Simulation summary

compound  system  theory  remark  log₁₀ of the equilibrium fractional surface coverage of the undissociated molecule at 250 °C, reactions excluded
OH-terminated amorphous SiO2 (4.1 OH nm⁻²)  bis(ethylcyclopentadienyl)ruthenium adsorbed on a full inhibitor layer of butyl(dimethylamino)dimethylsilane (bound by SiMe2(nBu)(NMe2) + H* → SiC6H15* + C2H7N; 2.1 per nm²), less one molecule per cell,, in-plane cell area 1.45 nm², pressure of the gas 10 Pa  transition-state theory on r²SCAN+rVV10  not checked against measurements; one patch of a glass that a learned potential made; the slab has a lower form; with estimated vibrations  -4.4
a-Si3N4 (F: 4.3 nm⁻², NH: 4.3 nm⁻²)  tricarbonyl(trimethylenemethane)ruthenium adsorbed, in-plane cell area 1.16 nm², pressure of the gas 10 Pa  transition-state theory on r²SCAN+rVV10  not checked against measurements; one patch of a glass that a learned potential made; the slab has a lower form  -7.5